First-principles data

- Ag2ZrCl6 (space group R-3): GGA-PBEsol (remark: doubtful) effective mass of electrons 1.42 m0
- Sr2MgBi2 (space group Cmc21): GGA-PBEsol heat of formation -0.8 eV atom⁻¹
- CoAu2Cu3Sn6 (space group P3m1), Zn substituting for Cu (next to 1 Co, 1 Cu and 6 Sn), 1 in 9: r²SCAN a-axis lattice constant 4.154 angstrom, unit-cell parameter c 15.76 angstrom, average nearest-neighbor distance at the 8-coordinate dopant site 2.728 angstrom, change in average atomic volume 0.757 %
- monoclinic La2YScO6 (space group Pm), neutral v_{La} center (site 2 of 2), 30-atom cell, from the pure elements: GGA-PBEsol formation energy E_f 10.8 eV
- Au3Ag7In2 (space group P2/m), Zn substituting for In, 1 in 4: GGA-PBEsol substitution energy E_sub 0.3 eV
- hexagonal NbAuAl (space group P-6m2), Ge_{Al} center, 1 in 12: v2-sregTM density of states within about 0.4 eV of the Fermi energy 0.634 states/eV per atom
- hexagonal LaNi6Ge4 (space group P-6m2), neutral N_{i} center, 33-atom cell: DFT-LDA density of states within about 0.4 eV of the Fermi energy 0.568 states/eV per atom
- (100) monoclinic K5AuCl4 surface (space group C2/m), 12.9 Å film: GGA-PBEsol electron affinity 1.0 eV